{"formula": "InO3Si", "sg": "P-31m, no. 162", "xc": "r²SCAN", "mean energy of the longitudinal polar phonons [meV]": 76}
{"formula": "Y3Si5ON9", "sg": "Pbcm", "xc": "r²SCAN", "mean energy of the longitudinal polar phonons [meV]": 69}
{"formula": "ErKS2", "sg": "R-3m, no. 166", "xc": "r2SCAN+rVV10 and r2SCAN", "mean energy of the longitudinal polar phonons [meV]": 36}
{"formula": "YAG (Al5O12Y3)", "sg": "Ia-3d, no. 230", "xc": "r²SCAN", "mean energy of the longitudinal polar phonons [meV]": 77}
{"formula": "CsSe3Sn", "sg": "P-1, no. 2", "xc": "r2SCAN+rVV10 and r2SCAN", "mean energy of the longitudinal polar phonons [meV]": 17}